Calculated properties

compound	system	functional	remark	⁶⁷Zn HFC tensor eigenvalue of least magnitude [MHz]	intermediate-magnitude principal value of the ⁶⁷Zn hyperfine tensor [MHz]	⁶⁷Zn HFC tensor eigenvalue of greatest magnitude [MHz]
ZnO	V<sub>Zn</sub>–Li<sub>Zn</sub> center, charge -1, spin 1, about C1 symmetry, nucleus: Zn with 4 O at 1.95 to 1.97 Å, 1.97 Å from the atom with the most spin, the higher in isotropic coupling's size of 2 such	HSE	the isotropic part lacks core polarization	-9.24	-9.68	-12.1